Hf2Ir2Al (No. 71) / r²SCAN / nearest neighbours (Ir–Al): 2.52 Å / nearest neighbours (Hf–Ir): 2.75 Å
Rb2Au2PaTe4 (No. 12) / r²SCAN+rVV10 / nearest neighbours (Au–Te): 2.69 Å / nearest neighbours (Pa–Te): 3.14 Å / nearest neighbours (Rb–Te): 3.68 Å
Mn22FeC6 (No. 225) / r²SCAN / nearest neighbours (Mn–C): 2.08 Å / nearest neighbours (Mn–Mn): 2.45 Å / nearest neighbours (Mn–Fe): 2.56 Å
Ba2BiGaO6 (No. 225) / r²SCAN / nearest neighbours (Ga–O): 2.01 Å / nearest neighbours (Bi–O): 2.11 Å / nearest neighbours (Ba–O): 2.91 Å
BaSnS2 (No. 62) / r²SCAN+rVV10 / nearest neighbours (Sn–S): 2.54 Å / nearest neighbours (Ba–S): 3.16 Å
CmIn (No. 123) / r²SCAN / nearest neighbours (Cm–In): 3.35 Å
ZrPdZn2 (No. 63) / r²SCAN / nearest neighbours (Zn–Zn): 2.46 Å / nearest neighbours (Pd–Zn): 2.54 Å / nearest neighbours (Zr–Pd): 2.72 Å
CsRbCdSn (P21/m) / r²SCAN / nearest neighbours (Cd–Sn): 2.77 Å / nearest neighbours (Rb–Sn): 3.91 Å / nearest neighbours (Cs–Rb): 3.98 Å
C14H13Cl2NO2S (No. 2) / r²SCAN+rVV10 / nearest neighbours (H–N): 1.02 Å / nearest neighbours (C–H): 1.08 Å / nearest neighbours (C–C): 1.38 Å / nearest neighbours (O–S): 1.44 Å / nearest neighbours (C–Cl): 1.73 Å
SbCl5 (P63/mmc) / r²SCAN+rVV10 / nearest neighbours (Sb–Cl): 2.31 Å
CsNa2GaF6 (No. 146) / r²SCAN / nearest neighbours (Ga–F): 1.90 Å / nearest neighbours (Na–F): 2.20 Å / nearest neighbours (Cs–F): 2.80 Å
C18H26CuN4O8S2 (P-1) / r²SCAN+rVV10 / nearest neighbours (N–H): 1.02 Å / nearest neighbours (H–C): 1.08 Å / nearest neighbours (C–O): 1.26 Å / nearest neighbours (N–C): 1.32 Å / nearest neighbours (C–C): 1.38 Å / nearest neighbours (O–S): 1.45 Å
Ca5Ga (No. 123) / r²SCAN / nearest neighbours (Ca–Ga): 3.19 Å / nearest neighbours (Ca–Ca): 3.49 Å
Ag4GeTe3 (No. 9) / r²SCAN+rVV10 / nearest neighbours (Ge–Te): 2.66 Å / nearest neighbours (Ag–Ge): 2.69 Å / nearest neighbours (Ag–Te): 2.75 Å
KLiScCl5 (No. 15) / r²SCAN+rVV10 / nearest neighbours (Li–Cl): 2.32 Å / nearest neighbours (Sc–Cl): 2.48 Å / nearest neighbours (K–Cl): 3.06 Å
Ca2Ni4ZnSn3 (P-4m2) / r²SCAN / nearest neighbours (Ni–Sn): 2.49 Å / nearest neighbours (Ni–Zn): 2.49 Å / nearest neighbours (Ca–Ni): 3.29 Å
Ba2IrGa (R3m) / r²SCAN+rVV10 / nearest neighbours (Ir–Ga): 2.53 Å / nearest neighbours (Ba–Ga): 3.33 Å / nearest neighbours (Ba–Ir): 3.33 Å
Zn2InAs2 (No. 164) / r²SCAN / nearest neighbours (Zn–As): 2.54 Å / nearest neighbours (In–As): 2.97 Å
K2TeI2Cl4 (No. 87) / r²SCAN+rVV10 / nearest neighbours (Te–Cl): 2.55 Å / nearest neighbours (Te–I): 2.94 Å / nearest neighbours (K–Cl): 3.27 Å
SrPt2GeSi (No. 129) / r²SCAN / nearest neighbours (Pt–Si): 2.45 Å / nearest neighbours (Pt–Ge): 2.54 Å / nearest neighbours (Sr–Si): 3.29 Å
ScHfZr2N (P4/mmm) / r²SCAN / nearest neighbours (Hf–N): 2.21 Å / nearest neighbours (Zr–N): 2.31 Å / nearest neighbours (Sc–Zr): 3.20 Å
RbEuSb (P4/nmm) / r²SCAN+rVV10 / nearest neighbours (Eu–Sb): 3.25 Å / nearest neighbours (Rb–Sb): 3.66 Å
La2MgRuC (No. 123) / r²SCAN / nearest neighbours (Ru–C): 1.97 Å / nearest neighbours (La–C): 2.71 Å / nearest neighbours (La–Mg): 3.35 Å
TiTa2P (No. 63) / r²SCAN / nearest neighbours (Ta–P): 2.52 Å / nearest neighbours (Ti–P): 2.63 Å
C4H4CuIN2S (P-1) / r²SCAN+rVV10 / nearest neighbours (Cu–I): 2.64 Å
RbHoSiSe4 (No. 11) / r²SCAN+rVV10 / nearest neighbours (Si–Se): 2.24 Å / nearest neighbours (Ho–Se): 2.84 Å / nearest neighbours (Rb–Se): 3.32 Å
Ta2NbO7F (Cmmm) / r²SCAN / nearest neighbours (Nb–O): 1.92 Å / nearest neighbours (Ta–O): 1.93 Å / nearest neighbours (Ta–F): 2.12 Å
Ca2BeGe2O7 (P-421m) / r²SCAN / nearest neighbours (Be–O): 1.64 Å / nearest neighbours (Ge–O): 1.73 Å / nearest neighbours (Ca–O): 2.38 Å
Ba8InSn2 (No. 71) / r²SCAN / nearest neighbours (Ba–Ba): 3.57 Å / nearest neighbours (Ba–Sn): 3.66 Å / nearest neighbours (Ba–In): 3.81 Å
Rb3Y3NpS8 (No. 166) / r²SCAN+rVV10 / nearest neighbours (Np–S): 2.71 Å / nearest neighbours (Y–S): 2.75 Å / nearest neighbours (Rb–S): 3.32 Å
La3Tl5 (Cmcm) / r²SCAN / nearest neighbours (Tl–Tl): 3.13 Å / nearest neighbours (La–Tl): 3.25 Å
Fr3V3O8 (P-3m1) / r²SCAN+U / nearest neighbours (V–O): 1.68 Å / nearest neighbours (Fr–O): 3.08 Å